First-principles data

Co3Mn3Nb2O16 in #1
functional: r²SCAN+U
conduction-band effective mass 18° off the bc-plane normal: 4.1 mₑ
me* at 18° from b: 6.5 mₑ
conduction-band effective mass normal to the (001) plane: 38 mₑ

SnCl4·5H2O in #15
functional: r²SCAN+rVV10
me* at 6° from [10−1]: 0.53 mₑ
electron effective mass along [010]: 1.2 mₑ
electron effective mass at 23° from the normal to the ab plane: 1.2 mₑ